Calculated properties

ordered CdTe<sub>0.75</sub>S<sub>0.25</sub>(122) (space group Pmm2, No. 25) | r2SCAN+rVV10 | surface energy: 0.4 J/m²
Sc<sub>3</sub>Pd<sub>7</sub>Si<sub>4</sub> (space group C2/m, No. 12), gap: HSE06, wavelength: 193, period: 100, width: 30, height: 150 | Meep, on r2SCAN | wire-grid extinction ratio at 193 nm: 21.3 dB | wire-grid transmittance at 193 nm: 28 %